formula & symmetry & system & functional & remark & κ$_{lat}$(300 K) at a defect concentration of 1×10¹⁷ cm⁻³ [W/m·K] & phonon thermal conductivity at 300 K and a defect density of 1 × 10¹⁸ cm⁻³ [W/m·K] & lattice heat conductivity for 1 × 10¹⁹ defects per cubic centimeter at 300 K [W/m·K] & κ$_{latt}$(300 K) at a defect concentration of 1×10²⁰ cm⁻³ [W/m·K] \\
\hline
4H-carborundum & P6$_3$mc & O$_\text{C}$, 4H polytype, hexagonal (h) C site, neutral, O relaxed off the site, averaged over directions & HSE06 (partly with r²SCAN force constants) + T-matrix and Boltzmann transport & the same calculation in r2SCAN missed its lab check; from a small supercell, whose images affect the defect strongly & 468 & 441 & 336 & 161 \\